DFT results

NiCaPN(100) slab (space group P4/nmm), thickness t = 10.9 Å
functional: DFT-LDA
density of states within about 0.2 eV of the Fermi level: 0.380 states/eV per atom